Computed values

1. aqueous cleavage of the Si-B bond of Si(OH)3-BH3⁻ (a cluster model of boron-doped silicon) by HF, microsolvated by 3 additional H2O, c(etchant) = 1 mol/L, direct path without an adduct: ωB97M-V/SMD//B3LYP-D4 (remark: this method missed its lab check) gas-phase ΔEel part of the activation Gibbs energy at 25 °C -48.3 kJ/mol, continuum solvation contribution to the Gibbs energy of activation at 25 °C 74.7 kJ/mol, zero-point component ΔE_ZPE of the Gibbs activation energy at 25 °C 2.6 kJ/mol, finite-temperature enthalpy correction to the Gibbs free energy barrier (without ZPVE) at 25 °C -0.8 kJ/mol, −TΔ‡S (25 °C) 50.1 kJ/mol
2. water attack that cleaves the Nb–N bond of the oxidized niobium nitride surface model NbO(OH)2-NHNbO(OH)2 in an aqueous medium, hydrolysis in pure H₂O, 3 explicit waters in addition to the reactants: ωB97M-V/SMD//B3LYP-D4 (remark: this method missed its lab check; the metal has fewer neighbors than in many solids, so may react far more easily than its film; the metal may hold too few waters; ωB97M-V's barriers on metals are below measured ones; forms with a further bridge, which can be much lower, were left out) gas-phase ΔEel part of the activation Gibbs energy at 25 °C -3.0 kJ/mol, continuum solvation contribution to the Gibbs energy of activation at 25 °C 31.2 kJ/mol, zero-point component ΔE_ZPE of the Gibbs activation energy at 25 °C -3.7 kJ/mol, finite-temperature enthalpy correction to the Gibbs free energy barrier (without ZPVE) at 25 °C 0.2 kJ/mol, −TΔ‡S (25 °C) -0.6 kJ/mol
3. attack of aqueous NH3 on native silicon oxide (modeled by the Si(OSiH3)3-H cluster) with rupture of the Si–H bond, 3 added explicit waters, c(etchant) = 1 mol/L, along the associative path: ωB97M-V/SMD//B3LYP-D4 (remark: this method missed its lab check) gas-phase ΔEel part of the activation Gibbs energy at 25 °C 58.4 kJ/mol, continuum solvation contribution to the Gibbs energy of activation at 25 °C -6.5 kJ/mol, zero-point component ΔE_ZPE of the Gibbs activation energy at 25 °C 9.7 kJ/mol, finite-temperature enthalpy correction to the Gibbs free energy barrier (without ZPVE) at 25 °C -10.5 kJ/mol, −TΔ‡S (25 °C) 81.9 kJ/mol
4. Si–O bond cleavage in Si(OH)3-OHf(OH)3 (hafnium silicate cluster model) by H3PO4 in aqueous solution, 3 added explicit waters, c(etchant) = 1 mol/L, along the associative path: ωB97M-V/SMD//B3LYP-D4 (remark: this method missed its lab check; the metal has fewer neighbors than in many solids, so may react far more easily than its film; the metal may hold too few waters; forms with a further bridge, which can be much lower, were left out) gas-phase ΔEel part of the activation Gibbs energy at 25 °C 19.4 kJ/mol, continuum solvation contribution to the Gibbs energy of activation at 25 °C 48.1 kJ/mol, zero-point component ΔE_ZPE of the Gibbs activation energy at 25 °C -9.0 kJ/mol, finite-temperature enthalpy correction to the Gibbs free energy barrier (without ZPVE) at 25 °C -4.4 kJ/mol, −TΔ‡S (25 °C) 9.7 kJ/mol
5. Ti-O bond breaking by HCl(aq) in TiO2 modeled as a Ti(OH)3-OTi(OH)3 cluster, pathway with the new ligand coordinating to the metal first, 3 additional explicit waters, preformed etchant complex at 1 mol/L: ωB97M-V/SMD//B3LYP-D4 (remark: this method missed its lab check; the metal has fewer neighbors than in many solids, so may react far more easily than its film; the metal may hold too few waters; ωB97M-V's barriers on metals are below measured ones; forms with a further bridge, which can be much lower, were left out) gas-phase ΔEel part of the activation Gibbs energy at 25 °C 42.9 kJ/mol, continuum solvation contribution to the Gibbs energy of activation at 25 °C 19.0 kJ/mol, zero-point component ΔE_ZPE of the Gibbs activation energy at 25 °C -8.3 kJ/mol, finite-temperature enthalpy correction to the Gibbs free energy barrier (without ZPVE) at 25 °C 0.7 kJ/mol, −TΔ‡S (25 °C) -2.5 kJ/mol
6. neutral aqueous hydrolysis of Zr(OH)2F–OZr(OH)3 (a cluster mimicking ZrO2) at the Zr–O bond, hydrolysis in pure H₂O, 3 explicit waters in addition to the reactants: ωB97M-V/SMD//B3LYP-D4 (remark: this method missed its lab check; the metal has fewer neighbors than in many solids, so may react far more easily than its film; the metal may hold too few waters; ωB97M-V's barriers on metals are below measured ones; forms with a further bridge, which can be much lower, were left out) gas-phase ΔEel part of the activation Gibbs energy at 25 °C 49.9 kJ/mol, continuum solvation contribution to the Gibbs energy of activation at 25 °C 4.0 kJ/mol, zero-point component ΔE_ZPE of the Gibbs activation energy at 25 °C -1.0 kJ/mol, finite-temperature enthalpy correction to the Gibbs free energy barrier (without ZPVE) at 25 °C -4.4 kJ/mol, −TΔ‡S (25 °C) 8.5 kJ/mol
7. wet-chemical oxidation of the Si-H bond in SiF3-H with an aqueous H2O2 solution, with 3 extra water molecules treated explicitly, 1 mol L⁻¹ etchant, oxidation via a multistep mechanism: ωB97M-V/SMD//B3LYP-D4 (remark: this method missed its lab check) gas-phase ΔEel part of the activation Gibbs energy at 25 °C 21.3 kJ/mol, continuum solvation contribution to the Gibbs energy of activation at 25 °C 12.2 kJ/mol, zero-point component ΔE_ZPE of the Gibbs activation energy at 25 °C -3.2 kJ/mol, finite-temperature enthalpy correction to the Gibbs free energy barrier (without ZPVE) at 25 °C 1.0 kJ/mol, −TΔ‡S (25 °C) 46.1 kJ/mol
8. solution-phase oxidation by HO2⁻ of the Ge–Sn linkage in GeH2(OH)–SnH3 (a cluster mimicking GeSn, with water as solvent), oxidation in a single elementary step, 1 molar etchant, 3 more waters included explicitly: ωB97M-V/SMD//B3LYP-D4 (remark: this method missed its lab check) gas-phase ΔEel part of the activation Gibbs energy at 25 °C -80.7 kJ/mol, continuum solvation contribution to the Gibbs energy of activation at 25 °C 97.2 kJ/mol, zero-point component ΔE_ZPE of the Gibbs activation energy at 25 °C 2.4 kJ/mol, finite-temperature enthalpy correction to the Gibbs free energy barrier (without ZPVE) at 25 °C 1.6 kJ/mol, −TΔ‡S (25 °C) 47.7 kJ/mol
9. hydrolysis in aqueous acid (H3O⁺) of the silicon–nitrogen bond of SiH3-NHSiH3 (a cluster representing hydrogen-rich nitride or polysilazane), 3 added explicit waters, c(etchant) = 1 mol/L, along the associative path: ωB97M-V/SMD//B3LYP-D4 (remark: this method missed its lab check; rough, as its top isn't a saddle; ωB97M-V's Si-N barriers are far below those from measured etch rates) gas-phase ΔEel part of the activation Gibbs energy at 25 °C -61.0 kJ/mol, continuum solvation contribution to the Gibbs energy of activation at 25 °C 47.1 kJ/mol, zero-point component ΔE_ZPE of the Gibbs activation energy at 25 °C 7.3 kJ/mol, finite-temperature enthalpy correction to the Gibbs free energy barrier (without ZPVE) at 25 °C 1.3 kJ/mol, −TΔ‡S (25 °C) 44.1 kJ/mol
10. aqueous cleavage of the Ge-O bond of Ge(GeH3)3-OGeH3 (a cluster model of germanium's native oxide) by water, adduct-free direct route in pure H₂O, 3 explicit waters in addition to the reactants: ωB97M-V/SMD//B3LYP-D4 (remark: this method missed its lab check) gas-phase ΔEel part of the activation Gibbs energy at 25 °C 71.8 kJ/mol, continuum solvation contribution to the Gibbs energy of activation at 25 °C -12.0 kJ/mol, zero-point component ΔE_ZPE of the Gibbs activation energy at 25 °C -9.1 kJ/mol, finite-temperature enthalpy correction to the Gibbs free energy barrier (without ZPVE) at 25 °C -1.6 kJ/mol, −TΔ‡S (25 °C) 51.2 kJ/mol
11. NH3-promoted aqueous-phase hydrolysis of the Si-O linkage in the Si(OSiH3)2F-OSiH3 cluster representing SiO2, 3 added explicit waters, c(etchant) = 1 mol/L, along the associative path: ωB97M-V/SMD//B3LYP-D4 (remark: this method missed its lab check) gas-phase ΔEel part of the activation Gibbs energy at 25 °C -26.4 kJ/mol, continuum solvation contribution to the Gibbs energy of activation at 25 °C 3.9 kJ/mol, zero-point component ΔE_ZPE of the Gibbs activation energy at 25 °C 12.0 kJ/mol, finite-temperature enthalpy correction to the Gibbs free energy barrier (without ZPVE) at 25 °C -4.7 kJ/mol, −TΔ‡S (25 °C) 69.9 kJ/mol
12. aqueous cleavage of the Si-Si bond of Si(SiH3)(PH2)(OH)-SiH3 (a cluster model of silicon with phosphorus) by HF2⁻, 3 added explicit waters, c(etchant) = 1 mol/L, along the associative path: ωB97M-V/SMD//B3LYP-D4 (remark: this method missed its lab check) gas-phase ΔEel part of the activation Gibbs energy at 25 °C -74.7 kJ/mol, continuum solvation contribution to the Gibbs energy of activation at 25 °C 87.8 kJ/mol, zero-point component ΔE_ZPE of the Gibbs activation energy at 25 °C 5.8 kJ/mol, finite-temperature enthalpy correction to the Gibbs free energy barrier (without ZPVE) at 25 °C 0.1 kJ/mol, −TΔ‡S (25 °C) 53.2 kJ/mol
13. aqueous oxidation of the Si-Si bond of SiH(OSiH3)(SiH3)-SiH3 (a cluster model of silicon's native oxide) by H2O2, with 3 extra water molecules treated explicitly, 1 mol L⁻¹ etchant, oxidation via a multistep mechanism: ωB97M-V/SMD//B3LYP-D4 (remark: this method missed its lab check) gas-phase ΔEel part of the activation Gibbs energy at 25 °C 26.5 kJ/mol, continuum solvation contribution to the Gibbs energy of activation at 25 °C 11.6 kJ/mol, zero-point component ΔE_ZPE of the Gibbs activation energy at 25 °C -3.5 kJ/mol, finite-temperature enthalpy correction to the Gibbs free energy barrier (without ZPVE) at 25 °C -4.7 kJ/mol, −TΔ‡S (25 °C) 63.7 kJ/mol
14. water attack on the SiN_x model cluster Si(NHSiH3)2(NH2)-NH2 in the aqueous phase with rupture of the Si–N bond, model with 3 extra explicit waters, reacting associatively in pure water: ωB97M-V/SMD//B3LYP-D4 (remark: this method missed its lab check; ωB97M-V's Si-N barriers are far below those from measured etch rates) gas-phase ΔEel part of the activation Gibbs energy at 25 °C 41.9 kJ/mol, continuum solvation contribution to the Gibbs energy of activation at 25 °C -11.2 kJ/mol, zero-point component ΔE_ZPE of the Gibbs activation energy at 25 °C 5.3 kJ/mol, finite-temperature enthalpy correction to the Gibbs free energy barrier (without ZPVE) at 25 °C -1.6 kJ/mol, −TΔ‡S (25 °C) 47.4 kJ/mol
15. aqueous cleavage of the Si-N bond of Si(NH2)3-N(SiH3)2 (a cluster model of silicon nitride) by NH2OH (by its O), 3 added explicit waters, c(etchant) = 1 mol/L, along the associative path: ωB97M-V/SMD//B3LYP-D4 (remark: this method missed its lab check; ωB97M-V's Si-N barriers are far below those from measured etch rates) gas-phase ΔEel part of the activation Gibbs energy at 25 °C 28.1 kJ/mol, continuum solvation contribution to the Gibbs energy of activation at 25 °C -14.6 kJ/mol, zero-point component ΔE_ZPE of the Gibbs activation energy at 25 °C 4.9 kJ/mol, finite-temperature enthalpy correction to the Gibbs free energy barrier (without ZPVE) at 25 °C -0.3 kJ/mol, −TΔ‡S (25 °C) 53.5 kJ/mol
16. the aqueous oxidation of the Si-H bond of SiH(GeH3)F-H (a cluster model of SiGe) by HO2⁻, 3 further explicit waters, etchant at 1 mol/L, multistep oxidation: ωB97M-V/SMD//B3LYP-D4 (remark: this method missed its lab check; probably too high, as this functional overestimates saddles with a long O-O bond) gas-phase ΔEel part of the activation Gibbs energy at 25 °C 69.8 kJ/mol, continuum solvation contribution to the Gibbs energy of activation at 25 °C 10.2 kJ/mol, zero-point component ΔE_ZPE of the Gibbs activation energy at 25 °C -7.6 kJ/mol, finite-temperature enthalpy correction to the Gibbs free energy barrier (without ZPVE) at 25 °C -1.1 kJ/mol, −TΔ‡S (25 °C) 3.6 kJ/mol
17. wet-etch step in which aqueous HF and H3O⁺ together break the Si-O bond of SiH2(OH)-OSiH3 (a cluster representing HSQ), associative reaction path, 1 M etchant as a preformed complex, 3 added explicit waters: ωB97M-V/SMD//B3LYP-D4 (remark: this method missed its lab check) gas-phase ΔEel part of the activation Gibbs energy at 25 °C -29.1 kJ/mol, continuum solvation contribution to the Gibbs energy of activation at 25 °C 19.3 kJ/mol, zero-point component ΔE_ZPE of the Gibbs activation energy at 25 °C 12.1 kJ/mol, finite-temperature enthalpy correction to the Gibbs free energy barrier (without ZPVE) at 25 °C -2.5 kJ/mol, −TΔ‡S (25 °C) 58.5 kJ/mol
18. aqueous cleavage of the Ti-N bond of Ti(OH)3-NHTi(OH)3 (a cluster model of the oxidised surface of a nitride of Ti) by HF2⁻ with NH4⁺, pathway with the new ligand coordinating to the metal first, 3 additional explicit waters, preformed etchant complex at 1 mol/L: ωB97M-V/SMD//B3LYP-D4 (remark: this method missed its lab check; the metal has fewer neighbors than in many solids, so may react far more easily than its film; the metal may hold too few waters; ωB97M-V's barriers on metals are below measured ones; forms with a further bridge, which can be much lower, were left out) gas-phase ΔEel part of the activation Gibbs energy at 25 °C 4.0 kJ/mol, continuum solvation contribution to the Gibbs energy of activation at 25 °C 41.4 kJ/mol, zero-point component ΔE_ZPE of the Gibbs activation energy at 25 °C -11.5 kJ/mol, finite-temperature enthalpy correction to the Gibbs free energy barrier (without ZPVE) at 25 °C 2.6 kJ/mol, −TΔ‡S (25 °C) -8.2 kJ/mol
19. scission of the Si-N bond of SiH(OH)2-NHSiH3 (a Si3N4 model cluster) by OH⁻ in aqueous solution, 3 added explicit waters, c(etchant) = 1 mol/L, along the associative path: ωB97M-V/SMD//B3LYP-D4 (remark: this method missed its lab check; ωB97M-V's Si-N barriers are far below those from measured etch rates) gas-phase ΔEel part of the activation Gibbs energy at 25 °C 59.2 kJ/mol, continuum solvation contribution to the Gibbs energy of activation at 25 °C -13.4 kJ/mol, zero-point component ΔE_ZPE of the Gibbs activation energy at 25 °C -4.1 kJ/mol, finite-temperature enthalpy correction to the Gibbs free energy barrier (without ZPVE) at 25 °C -4.8 kJ/mol, −TΔ‡S (25 °C) 11.1 kJ/mol
20. aqueous cleavage of the Si-O bond of Si(OH)-O at a corner of the prism Si6O9, on the edge between its two triangles, whose other corners bear H (a cluster model of SiO2) by HF, 3 added explicit waters, c(etchant) = 1 mol/L, along the associative path: ωB97M-V/SMD//B3LYP-D4 (remark: this method missed its lab check) gas-phase ΔEel part of the activation Gibbs energy at 25 °C -8.1 kJ/mol, continuum solvation contribution to the Gibbs energy of activation at 25 °C 8.4 kJ/mol, zero-point component ΔE_ZPE of the Gibbs activation energy at 25 °C 5.0 kJ/mol, finite-temperature enthalpy correction to the Gibbs free energy barrier (without ZPVE) at 25 °C -0.9 kJ/mol, −TΔ‡S (25 °C) 55.8 kJ/mol
21. aqueous cleavage of the Si-O bond of Si(OH)2-O in the ring Si(OH)2O(SiH2O)4 (a cluster model of SiO2) by water, model with 3 extra explicit waters, reacting associatively in pure water: ωB97M-V/SMD//B3LYP-D4 (remark: this method missed its lab check) gas-phase ΔEel part of the activation Gibbs energy at 25 °C 12.0 kJ/mol, continuum solvation contribution to the Gibbs energy of activation at 25 °C 0.1 kJ/mol, zero-point component ΔE_ZPE of the Gibbs activation energy at 25 °C 14.6 kJ/mol, finite-temperature enthalpy correction to the Gibbs free energy barrier (without ZPVE) at 25 °C -5.4 kJ/mol, −TΔ‡S (25 °C) 59.1 kJ/mol
22. the aqueous cleavage of the Ge-Si bond of GeH(GeH3)(SiH3)-SiH3 (a cluster model of SiGe) by water, 3 further explicit waters, in pure water, direct path with no adduct: ωB97M-V/SMD//B3LYP-D4 (remark: this method missed its lab check; ωB97M-V's barriers for Ge and SiGe are far above those from measured etch rates) gas-phase ΔEel part of the activation Gibbs energy at 25 °C 219.2 kJ/mol, continuum solvation contribution to the Gibbs energy of activation at 25 °C -63.1 kJ/mol, zero-point component ΔE_ZPE of the Gibbs activation energy at 25 °C -1.8 kJ/mol, finite-temperature enthalpy correction to the Gibbs free energy barrier (without ZPVE) at 25 °C 2.4 kJ/mol, −TΔ‡S (25 °C) 39.5 kJ/mol
23. the aqueous oxidation of the Si-Si bond of Si(OH)F-Si on an edge of a ten-atom cage cut from silicon and capped with H, as on a (100) face (a cluster model of silicon) by HO2⁻, 3 further explicit waters, etchant at 1 mol/L, multistep oxidation: ωB97M-V/SMD//B3LYP-D4 (remark: this method missed its lab check; rough, as its top isn't a saddle) gas-phase ΔEel part of the activation Gibbs energy at 25 °C 39.4 kJ/mol, continuum solvation contribution to the Gibbs energy of activation at 25 °C -0.7 kJ/mol, zero-point component ΔE_ZPE of the Gibbs activation energy at 25 °C -6.4 kJ/mol, finite-temperature enthalpy correction to the Gibbs free energy barrier (without ZPVE) at 25 °C -2.3 kJ/mol, −TΔ‡S (25 °C) 7.0 kJ/mol
24. Ge-Si bond oxidation in an aqueous medium with H2O2 as the oxidizing agent (SiGe represented by a Ge(SiH3)3-SiH3 cluster), oxidation in a single elementary step, 1 molar etchant, 3 more waters included explicitly: ωB97M-V/SMD//B3LYP-D4 (remark: this method missed its lab check; ωB97M-V's barriers for Ge and SiGe are far above those from measured etch rates) gas-phase ΔEel part of the activation Gibbs energy at 25 °C 76.3 kJ/mol, continuum solvation contribution to the Gibbs energy of activation at 25 °C -7.2 kJ/mol, zero-point component ΔE_ZPE of the Gibbs activation energy at 25 °C -0.4 kJ/mol, finite-temperature enthalpy correction to the Gibbs free energy barrier (without ZPVE) at 25 °C -0.1 kJ/mol, −TΔ‡S (25 °C) 53.6 kJ/mol
25. SiH-NH + HF2⁻ reaction (aq, Si–N cleavage, corner site of the Si4(NH)6 cage model of silicon nitride, other corners bearing H), 3 added explicit waters, c(etchant) = 1 mol/L, along the associative path: ωB97M-V/SMD//B3LYP-D4 (remark: this method missed its lab check; ωB97M-V's Si-N barriers are far below those from measured etch rates) gas-phase ΔEel part of the activation Gibbs energy at 25 °C -32.1 kJ/mol, continuum solvation contribution to the Gibbs energy of activation at 25 °C -3.9 kJ/mol, zero-point component ΔE_ZPE of the Gibbs activation energy at 25 °C 16.4 kJ/mol, finite-temperature enthalpy correction to the Gibbs free energy barrier (without ZPVE) at 25 °C 1.1 kJ/mol, −TΔ‡S (25 °C) 52.0 kJ/mol
26. H2PO4⁻-assisted hydrolysis of the Si–N bond in Si(NH2)2F-NHSiH3 (a silicon nitride cluster model) in aqueous solution, 3 added explicit waters, c(etchant) = 1 mol/L, along the associative path: ωB97M-V/SMD//B3LYP-D4 (remark: this method missed its lab check; ωB97M-V's Si-N barriers are far below those from measured etch rates) gas-phase ΔEel part of the activation Gibbs energy at 25 °C -64.1 kJ/mol, continuum solvation contribution to the Gibbs energy of activation at 25 °C 35.4 kJ/mol, zero-point component ΔE_ZPE of the Gibbs activation energy at 25 °C 11.1 kJ/mol, finite-temperature enthalpy correction to the Gibbs free energy barrier (without ZPVE) at 25 °C -2.1 kJ/mol, −TΔ‡S (25 °C) 57.6 kJ/mol
27. Sn–O bond cleavage in Sn(OH)3-OSn(OH)3 (a cluster model of SnO2) by F⁻ in aqueous solution, 1 further explicit water, etchant at 1 mol/L, a path on which the metal first binds the new group: ωB97M-V/SMD//B3LYP-D4 (remark: this method missed its lab check; the metal has fewer neighbors than in many solids, so may react far more easily than its film; the metal may hold too few waters; with so few waters the separated reactants lie too high, so the etchant seems too reactive; ωB97M-V's barriers on metals are below measured ones; forms with a further bridge, which can be much lower, were left out) gas-phase ΔEel part of the activation Gibbs energy at 25 °C 52.8 kJ/mol, continuum solvation contribution to the Gibbs energy of activation at 25 °C 17.3 kJ/mol, zero-point component ΔE_ZPE of the Gibbs activation energy at 25 °C -1.4 kJ/mol, finite-temperature enthalpy correction to the Gibbs free energy barrier (without ZPVE) at 25 °C -2.9 kJ/mol, −TΔ‡S (25 °C) 4.9 kJ/mol
28. Si-O bond breaking by H2SO4(aq) in SiO2 modeled as a Si(OH)2F-OSi(OH)3 cluster, associative reaction path, 1 M etchant as a preformed complex, 3 added explicit waters: ωB97M-V/SMD//B3LYP-D4 (remark: this method missed its lab check) gas-phase ΔEel part of the activation Gibbs energy at 25 °C -60.0 kJ/mol, continuum solvation contribution to the Gibbs energy of activation at 25 °C 51.2 kJ/mol, zero-point component ΔE_ZPE of the Gibbs activation energy at 25 °C 12.4 kJ/mol, finite-temperature enthalpy correction to the Gibbs free energy barrier (without ZPVE) at 25 °C -7.0 kJ/mol, −TΔ‡S (25 °C) 74.5 kJ/mol
29. reaction of H2O2 with YCl2(H2O)–OY(OH)2(H2O) (model compound for Y2O3) in water that cleaves the Y–O linkage but not the reagent's O–O bond, 3 added explicit waters, c(etchant) = 1 mol/L, via initial addition of the new group to the metal: ωB97M-V/SMD//B3LYP-D4 (remark: this method missed its lab check; the metal has fewer neighbors than in many solids, so may react far more easily than its film; the metal may hold too few waters; ωB97M-V's barriers on metals are below measured ones; forms with a further bridge, which can be much lower, were left out) gas-phase ΔEel part of the activation Gibbs energy at 25 °C -4.5 kJ/mol, continuum solvation contribution to the Gibbs energy of activation at 25 °C 57.5 kJ/mol, zero-point component ΔE_ZPE of the Gibbs activation energy at 25 °C -9.1 kJ/mol, finite-temperature enthalpy correction to the Gibbs free energy barrier (without ZPVE) at 25 °C 0.0 kJ/mol, −TΔ‡S (25 °C) -1.2 kJ/mol
30. aqueous cleavage of the Ti-N bond of Ti(OOH)(OH)2-NHTi(OH)3 (a cluster model of titanium nitride in peroxide) by HF2⁻, 3 added explicit waters, c(etchant) = 1 mol/L, via initial addition of the new group to the metal: ωB97M-V/SMD//B3LYP-D4 (remark: this method missed its lab check; the metal has fewer neighbors than in many solids, so may react far more easily than its film; the metal may hold too few waters; ωB97M-V's barriers on metals are below measured ones; forms with a further bridge, which can be much lower, were left out) gas-phase ΔEel part of the activation Gibbs energy at 25 °C 2.2 kJ/mol, continuum solvation contribution to the Gibbs energy of activation at 25 °C 33.9 kJ/mol, zero-point component ΔE_ZPE of the Gibbs activation energy at 25 °C -10.3 kJ/mol, finite-temperature enthalpy correction to the Gibbs free energy barrier (without ZPVE) at 25 °C 1.9 kJ/mol, −TΔ‡S (25 °C) -4.2 kJ/mol
31. aqueous cleavage of the Si-B bond of SiH2(OH)-BH3⁻ (a cluster model of boron-doped silicon) by OH⁻, microsolvated by 3 additional H2O, c(etchant) = 1 mol/L, direct path without an adduct: ωB97M-V/SMD//B3LYP-D4 (remark: this method missed its lab check; continuum solvation is poor at so high a charge) gas-phase ΔEel part of the activation Gibbs energy at 25 °C 386.0 kJ/mol, continuum solvation contribution to the Gibbs energy of activation at 25 °C -290.7 kJ/mol, zero-point component ΔE_ZPE of the Gibbs activation energy at 25 °C 7.0 kJ/mol, finite-temperature enthalpy correction to the Gibbs free energy barrier (without ZPVE) at 25 °C -6.2 kJ/mol, −TΔ‡S (25 °C) 63.0 kJ/mol
32. acid hydrolysis of the Si-O bond in the silicon oxynitride cluster model SiF3-OSi(NH2)3 by aqueous H3O⁺, 3 added explicit waters, c(etchant) = 1 mol/L, along the associative path: ωB97M-V/SMD//B3LYP-D4 (remark: this method missed its lab check) gas-phase ΔEel part of the activation Gibbs energy at 25 °C 21.1 kJ/mol, continuum solvation contribution to the Gibbs energy of activation at 25 °C 18.1 kJ/mol, zero-point component ΔE_ZPE of the Gibbs activation energy at 25 °C -9.2 kJ/mol, finite-temperature enthalpy correction to the Gibbs free energy barrier (without ZPVE) at 25 °C 1.2 kJ/mol, −TΔ‡S (25 °C) -2.5 kJ/mol